Calculated properties

| Compound | Symmetry | Functional | Average nearest-neighbor distance around S (CN = 20) [Å] |
|---|---|---|---|
| Ca4SeSF4 | Cmmm | HSE06 | 3.442 |